## Ta2AlC in R-3m
r2SCAN+D3(BJ) results
energy of formation: -0.48 eV per atom

## ZrTiNiSi3 in Amm2
r2SCAN results
energy of formation: -0.52 eV per atom

## SrLiO₂ in P4/mmm
AM05 results
remark: doubtful: it includes the strain energy of another functional's geometry
energy of formation: -2.00 eV per atom

## CaCu2In in Fm-3m
rSCAN results
energy of formation: -0.15 eV per atom

## HfTaW₂Si₂ in Fmm2
HSE06 results
energy of formation: -0.38 eV per atom

## Sc2YGaN4 in R3m
PET-OMat-S (machine-learned potential) results
energy of formation: -1.38 eV per atom

## K₂AuI in Fm3̄m
SevenNet-l3i5 (machine-learned potential) results
energy of formation: -0.87 eV per atom

## Mg₅S₂SeTe₂ in R3m
r2SCAN+D3(BJ)-ATM results
energy of formation: -1.34 eV per atom